Calculations on α-O2Pt in P-3m1, No. 164 (+3.6% biaxial strain in the (0001) plane) with PBE+D3(BJ) yield an out-of-plane strain ε⊥ for the (0001) orientation of -4.216 %.
With GGA-PBEsol, we obtain for La2LuO6Y in P3m1, No. 156 (-3% biaxial strain in the (0001) plane) an out-of-plane strain ε⊥ for the (0001) orientation of 3.900 %.
Calculations on Mo4TaTiW2 in R-3m, No. 166 (+0.5% biaxial strain in the (0001) plane) with GGA-PBEsol yield an out-of-plane strain ε⊥ for the (0001) orientation of -0.517 %.
With rev-vdW-DF2, we obtain for Ge2SbAsTe5 in P3m1 (+1.6% biaxial strain in the (0001) plane) an out-of-plane strain ε⊥ for the (0001) orientation of -1.636 %.
With GGA-PBEsol, we obtain for kalsilite (AlKO4Si) in P6_3, No. 173 (+2% biaxial strain in the (0001) plane) an out-of-plane strain ε⊥ for the (0001) orientation of -0.572 %.
With GGA-PBEsol, we obtain for ordered In1.5Al0.5O3 in R3, No. 146 (+0.8% biaxial strain in the (0001) plane) an out-of-plane strain ε⊥ for the (0001) orientation of -0.731 %.
With GGA-PBE, we obtain for ordered InAs0.5Sb0.5 in P3m1, No. 156 (+3% biaxial strain in the (0001) plane) an out-of-plane strain ε⊥ for the (0001) orientation of -1.444 %.
With GGA-PBE, we obtain for BiFe3Ga in R-3m, No. 166 (+1.6% biaxial strain in the (0001) plane) an out-of-plane strain ε⊥ for the (0001) orientation of -0.921 %.
With GGA-PBEsol, we obtain for 2H-CuAlO2 in P63/mmc (-1% biaxial strain in the (0001) plane) (remark: doubtful) an out-of-plane strain ε⊥ for the (0001) orientation of 0.353 %.
With GGA-PBEsol, we obtain for ordered In0.5Al0.5N in P3m1, No. 156 (+0.5% biaxial strain in the (0001) plane) an out-of-plane strain ε⊥ for the (0001) orientation of -0.292 %.
Calculations on GeSi3C4 in P3m1 (-0.5% biaxial strain in the (0001) plane) with GGA-PBEsol yield an out-of-plane strain ε⊥ for the (0001) orientation of 0.113 %.
Calculations on AsMnRu in P-62m, No. 189 (-1% biaxial strain in the (0001) plane) with GGA-PBE yield an out-of-plane strain ε⊥ for the (0001) orientation of 1.059 %.